| formula | space group | system | functional | remark | result | experimental value |
|---|---|---|---|---|---|---|
| CrPt2Pd | No. 123 | substitutional cobalt impurity at the chromium site, 1 in 8 | PBEsol+DMFT | - | maximum dynamically screened moment of a d shell in the paramagnetic state 3.729 Bohr magnetons; largest instantaneous d-electron local moment 3.928 Bohr magnetons | - |
| bixbyite yttrium oxide | - | - | rev-vdW-DF2 | doubtful: it includes the strain energy of another functional's geometry | formation energy from the elements -3.83 eV per atom | formation enthalpy = -1905.3 kJ/mol (298 K) |
| Au2SnBi2 | No. 11 | - | GGA-PBEsol | - | volume 26.0 Å³ per atom | - |
| Pu2Rh2In | P4/mbm | - | GGA-PBEsol | - | unit cell dimension a 7.415 angstrom; cell length c 3.667 angstrom; D_calc 13.32 g/cc; average nearest-neighbour interatomic distance 2.780 angstrom; minimum distance between any two atoms 2.758 angstrom | - |